First-principles data

Crystal, Case, Functional, Remark, "Binding energy of occupied level 8 (counted from the highest, with levels of like energy grouped) [eV]", "Binding energy of occupied level 9 (counted from the highest, with levels of like energy grouped) [eV]", "Binding energy of occupied level 10 (counted from the highest, with levels of like energy grouped) [eV]", "Binding energy of occupied level 11 (counted from the highest, with levels of like energy grouped) [eV]", "Binding energy of occupied level 12 (counted from the highest, with levels of like energy grouped) [eV]", "Binding energy of occupied level 13 (counted from the highest, with levels of like energy grouped) [eV]"
gaseous SbCl2(NiPr2), name: dichloro(diisopropylamido)antimony, G0W0@ωB97X-D3(BJ)//ωB97X-D3(BJ), not checked against measurements, 12.5, 13.0, 13.2, 13.6, 14.3, 14.7
gaseous ZnEt(OtBu), name: (tert-butoxo)(ethyl)zinc, G0W0@ωB97X-D3(BJ)//ωB97X-D3(BJ), not checked against measurements, 13.0, 13.9, 13.9, 14.5, 15.2, 15.2